DFT results

Compound, Symmetry, System, Theory, Remark, Result, lab value
Ir3TiLa2Si4, P-4m2, "neutral Si vacancy (site 3 of 3), 30-atom cell, μ_i = μ_i(pure element)", SevenNet-l3i5 (machine-learned potential), -, formation energy 2.34 eV, -
Ni2Ca2Ge, C2/c, "(010) surface, t_film = 11.0 Å", r²SCAN, -, DOS within ~0.2 eV of E_F 0.565 states/eV per atom, -
VOBr2, Immm, -, rVV10, -, calculated band gap 0.00 eV, -
Fe6SiGe2, P31m, -, r²SCAN, -, unit-cell edge length a 6.448 Å; unit-cell edge length c 3.038 Å, -
Ni2SrSi2, I4/mmm, "(101) surface, t_film = 11.2 Å", GGA-PBEsol, -, DOS within ~0.2 eV of E_F 0.642 states/eV per atom, -
Co2NiAl, I-4m2, -, r²SCAN, -, DOS within ~0.4 eV of E_F 0.760 states/eV per atom; spin polarisation in the vicinity of the Fermi level -59.33 %; maximum spin magnetic moment on a single atom 1.842 μ_B, -
Co2CaP2, I4/mmm, "(100) surface, t_film = 5.7 Å", GGA-PBEsol, -, net magnetic moment μ 0.00 μB per atom, -
Sc2Y2O, P4/mmm, "neutral antisite Sc on the Y sublattice, simulation box of 30 atoms", GGA-PBEsol, -, DOS within ~0.4 eV of E_F 1.131 states/eV per atom, -
NbBiO4, I41/a, "(001) surface, t_film = 8.4 Å", r2SCAN+rVV10, -, surface energy per unit area 0.83 J/m^2, -
Hg3MgS4, P-43m, "In incorporated on the Mg sublattice, 1/4 substitution", PET-OMAD-S (machine-learned potential), -, substitution energy 1.51 eV, -
MnMg2I6, P-31m, "free-standing 2D crystal, 2-layer slab", r2SCAN+rVV10, -, cleavage energy E_cl 0.21 J/m^2, -
diamond-cubic Ge, Fd-3m, "Zn substituting for Ge, 1 in 54", DFT-LDA, -, DOS within ~0.4 eV of E_F 0.105 states/eV per atom, -
Pb7S3Se4, C2/m, -, r²SCAN, -, formation energy per atom -0.68 eV per atom, -
NbTa2Si2, P4/mbm, "(100) surface, t_film = 13.4 Å", GGA-PBEsol, -, surface energy per unit area 2.69 J/m^2, -
ZnPd6Zr, P4/mmm, "neutral Pd vacancy (site 2 of 2), 32-atom cell, μ_i = μ_i(pure element)", PET-MAD-S 1.6 (machine-learned potential), -, formation energy 1.77 eV, -
cryolite-type NiNa3F6, -, -, HSE, -, calculated widest band gap in the vicinity of the Fermi level 3.265 eV; calculated HOMO-LUMO gap 3.265 eV; maximum spin magnetic moment on a single atom 0.864 μ_B, -
In2AgPo3At, P1, "Zn incorporated on the In sublattice (next to 4 Po), 1/8 substitution", HSE, doubtful: it includes the strain energy of another functional's geometry, substitution energy 0.60 eV, -
Al2In3N2P3, R3m, -, PET-OMat-S (machine-learned potential), -, K_0 83 GPa, -
Nb3AsP2, Fdd2, "(010) surface, t_film = 7.1 Å", MACE-MPA-0 (machine-learned potential), -, surface energy per unit area 1.74 J/m^2, -
Mo2WO8, -, "neutral antisite W on the Mo sublattice in a sheet, simulation box of 33 atoms", GGA-PBEsol, -, DOS within ~0.4 eV of E_F 0.278 states/eV per atom, -
Y6SbTe3S2, C2/m, -, HSE, -, DOS within ~0.4 eV of E_F 0.346 states/eV per atom, -
MoNb3N4, P-6m2, "neutral antisite Mo on the Nb sublattice (site 2 of 2), simulation box of 32 atoms", r²SCAN, -, average outward relaxation of the first-neighbor shell around the defect -0.020 Å; maximum displacement of a host atom from its unrelaxed position 0.021 Å, -
GaCd2CuTe3S, Cm, -, HSE, -, mass density 5.562 g/cm3; average distance from each atom to its closest neighbor 2.513 Å; unit-cell edge length a 8.626 Å; cell parameter along the b axis 8.695 Å; unit-cell edge length c 7.478 Å; lattice angle β of the conventional cell 124.6 degrees, -
B19 WIr, Pmma, "(001) surface, 19.2 Å film", LDA (VWN), -, DOS within ~0.2 eV of E_F 0.737 states/eV per atom, -
Ga2InTe3, C2/m, "free-standing 2D crystal, 1-layer", r2SCAN+D3(BJ), -, ionisation energy 5.23 eV, -
MnP-type ZrTe, -, "(110) surface, t_film = 8.3 Å", PET-MAD-S 1.6 (machine-learned potential), -, surface energy per unit area 1.16 J/m^2, -
beta-V2O5, -, "Br incorporated on the O sublattice (site 5 of 5), 1/20 substitution", r²SCAN, -, calculated widest band gap in the vicinity of the Fermi level 0.956 eV; calculated HOMO-LUMO gap 0.000 eV, undoped V2O5 (Pmmn): band gap = 2.2 eV
Bi8Se5Cl, R3m, middle impurity pair, r2SCAN+D3(BJ), -, unit-cell edge length a 8.647 Å; unit-cell edge length c 40.13 Å; minimum distance between the two chlorine atoms 5.880 Å, -
Li4NaNBr2, R-3m, "neutral Na vacancy, simulation box of 32 atoms", HISS, -, calculated widest band gap in the vicinity of the Fermi level 3.509 eV; calculated HOMO-LUMO gap 0.000 eV, -
pyrochlore Zr2Lu2O7, -, -, HSE06+BSE, -, R(589 nm) 12.80 %; 589 nm refractive index 2.114, -
TaTi2SnSe8, P3m1, "neutral Se vacancy (site 2 of 8), 36-atom cell", HSE06+D3(BJ), -, DOS within ~0.4 eV of E_F 0.260 states/eV per atom, -
Nb5TaC6, P-3m1, "Si incorporated on the C sublattice (site 3 of 3), 1/24 substitution", MACE-MPA-0 (machine-learned potential), -, substitution energy 2.19 eV, -